First-principles data

formula & space group & case & functional & calculated band gap [eV] \\
\hline
tetragonal PtCoBa2N & P4/mmm, no. 123 & at p = 4 GPa & HSE06 & 0.00 \\